According to rev-vdW-DF2, a two-dimensional (2D) nanosheet of NbWMo2S8 [Cm, no. 8] (layer count 2) has a work function φ of 5.94 eV. At the MACE-MPA-0 (machine-learned potential) level, a neutral Ga vacancy (site 5 of 5) in InGa5N6 [Cm] (36-atom cell, from the pure elements) shows a formation energy E_f of 5.99 eV. According to r2SCAN, the Na4SnS4 (001) surface [P-421c, no. 114] (6.9 Å thick layer) has an electron affinity χ of 3.57 eV. According to AM05, F substituting for O (site 2 of 6) in Hf3ZrO8 [Pmm2] (1 in 16) (remark: doubtful) has a total magnetization of the cell of 0.001 Bohr magnetons and a highest spin moment of any atom of 0.001 Bohr magnetons. At the PBEsol level, the Li3In (110) surface [Fm-3m, no. 225] (7.0 Å thick layer) (remark: doubtful) shows a D(E) averaged from about 0.2 eV below to about 0.2 eV above EF of 0.420 states/eV per atom. According to SevenNet-0 (machine-learned potential), Ni2ZnGa [P4/mmm, no. 123] (remark: doubtful: it relaxed to a cell whose proportions differ from the given one's by over 8%; without LO-TO splitting) has a highest-frequency Γ mode without LO–TO splitting of 212 cm^-1. At the HSE06 level, the (11-20) surface of 2H-CuGaO2 [P63/mmc] (7.6 Å film) shows an electron affinity χ of 3.69 eV. According to r2SCAN, Ta2NbWO8 [P-1, no. 2] has a D(E) averaged from about 0.4 eV below to about 0.4 eV above EF of 0.399 states/eV per atom. At the LDA level, the face-centered cubic Ag (110) surface (7.1 Å thick layer) (remark: doubtful) shows a D(E) averaged from about 0.2 eV below to about 0.2 eV above EF of 0.256 states/eV per atom. According to PBE, the zinc-blende GaP (110) surface [F-43m, no. 216] (9.6 Å thick layer) has an electron affinity χ of 4.29 eV. In experiments on it, the electron affinity is 3.45 eV (single crystal, (110) face, cleaved surface, approximate preliminary value, photoemission). At the PET-OMat-S (machine-learned potential) level, ordered In2S2Te0.5Se0.5 [P1, no. 1] shows a transverse sound velocity vt of the polycrystalline aggregate of 1.714 km/s and an elastic-constant Debye temperature TD of 196.3 K. At the PBEsol level, ordered Cs0.75K0.25TlO [P1, no. 1] shows a Hill-averaged shear modulus GH of 10.95 GPa, a Young's modulus (Voigt–Reuss–Hill average) of 27.73 GPa, a frequency of the highest optical mode at Γ in the computed cell of 357.7 cm^-1, an energy relative to the composition-weighted average of KTlO and CsTlO in their C2/m forms of 7.354 meV per atom, a Poisson's ratio from the Hill-averaged bulk and shear moduli of 0.266 and a polycrystalline longitudinal sound velocity of 2.242 km/s.